Computed values

HSE06 run on Bi2CsRb [P2_1, monoclinic], temperature: 300 finished: lattice thermal conductivity along the most conductive direction at 300 K from the Boltzmann transport equation with HSE06 = 0.32 W/m-K, direction-averaged LTC in the isotopically pure limit at 300 K (phonon BTE at the HSE06 level) = 0.20 W/m-K, Γ_4ph/Γ_total of heat-carrying modes (300 K, BTE, HSE06) = 13.0 %, κ-weighted median phonon MFP (HSE06, BTE, 300 K) = 4.9 nm, phonon thermal conductivity along a at 300 K from the BTE with HSE06 force constants = 0.32 W/m-K, lattice thermal conductivity along the b axis at 300 K from the Boltzmann transport equation with HSE06 = 0.15 W/m-K